r²SCAN ΔSCF on r²SCAN+rVV10 geometries run on clean β-Ga2O3(010) surface, surface Ga atom (bonded to 4 O; 0.7 Å below the adsorbate-free surface's top heavy atom) beside intact adsorbed MoF6, at a coverage of 0.73/nm² (remark: its lab check passed, but had no case like this; the surface is metastable, as it has a lower form; partly dissociated, with a bond stretched by over 18%; at best metastable, as a reacted form is lower; a bond of the surface opens) finished: gallium 2p3/2 core-electron binding energy shift (ΔCEBE) from the same level in the substrate = 0.51 eV, Ga 2p3/2 CLS in the initial-state approximation, relative to the substrate peak = 0.57 eV, relaxation contribution to the Ga 2p3/2 chemical shift with respect to the substrate peak = -0.06 eV
r²SCAN ΔSCF on r²SCAN+rVV10 geometries run on (101) surface of α-cristobalite SiO2 with a single-silanol density of 4.9 nm⁻², Ga atom (in C2H6GaN; bonded to N, and to 2 O of the surface) of the adsorbed product of the step O-Ga(NMe2)2* + H → O-Ga(NMe2)* + HNMe2 (earlier: Ga(NMe2)3 monomer binds at O-H and loses NMe2 as HNMe2), at a coverage of 0.61/nm² (remark: not checked against measurements; the product may have lower forms; about the mean of a spin-split line) finished: core-level Ga 2p3/2 binding-energy shift (relative to Ga bonded to 3 N in gaseous Ga(NMe2)3) = 0.75 eV, initial-state part of the Ga 2p3/2 shift (relative to Ga bonded to 3 N in gaseous Ga(NMe2)3) = 1.23 eV, final-state (screening) part of the Ga 2p3/2 shift (relative to Ga bonded to 3 N in gaseous Ga(NMe2)3) = -0.48 eV
HSE06 ΔSCF on r²SCAN+rVV10 geometries run on clean (10-10) surface of GaN, surface Ga atom (bonded to 3 N, and to O of the adsorbate; level with the adsorbate-free surface's top heavy atom) beside intact adsorbed iPrOH, at a coverage of 1.01/nm² (remark: its lab check passed, but had no case like this; at best metastable, as a reacted form is lower) finished: gallium 2p3/2 core-electron binding energy shift (ΔCEBE) from the same level in the substrate = 0.36 eV